Task: estimate the GGA-PBEsol result for a random distribution of Ti on the Al sublattice of TiAl2 in Cmmm, No. 65 (starting from ferromagnetic order, with defects on 9% of aluminum positions, or 6.2 out of 100 sites in the crystal) (remark: relaxed without spin).
Answer: theoretical density 3.72 g/cc and volumetric strain with respect to the ideal crystal with an equal number of sites (error bar of at least 0.5 percentage points) 1.2 %

Q: What does TASK on r2SCAN geometries give for wurtzite CdS (P63mc) with Br on 1.39% of the S sites (2.8×10²⁰ cm⁻³) (periodic array of neutral dopants, at the undoped r2SCAN+rVV10 lattice, no spin-orbit coupling) (remark: the same calculation in HSE06 missed its lab check)?
A: The calculated host band gap change from the same number of free electrons alone (jellium countercharge, no dopant atoms) is -0.025 eV, the blue shift of the absorption edge of the undoped host at the same electron concentration in jellium is 0.642 eV, the electron optical effective mass (undoped host, same electron concentration, jellium background) is 0.330 m_e and the unscreened plasma frequency of the undoped host with the same number of electrons in a jellium background is 1.08 eV.

Q: What does r2SCAN molecular dynamics give for one impact of a neutral 25 eV Kr atom on Si(100)-(2×1), with one H on each dimer atom (incident along the normal, aimed at a point 0.1 Å from the highest Si atom, on a line that passes 0.58 Å from H 1.4 Å above the top and 0.10 Å from Si at the top, slab at 0 K, depths below the host's highest atom, negative above it) (remark: one trajectory, not a mean)?
A: The potential energy change ΔV at 435.9 fs along the trajectory is 13.11 eV.

Task: estimate the optB88-vdW//rev-vdW-DF2 result for C2H5 adsorbed on Ru(0001) precovered with 5.9 Cl per nm² (1.02 nm² cell) (remark: the same calculation in rev-vdW-DF2 missed its lab check on clean surfaces).
Answer: formation energy (reference species: CH4(g), H2(g)) 1.04 eV and change in E_ads with respect to the pristine surface (positive = less strongly bound) 0.21 eV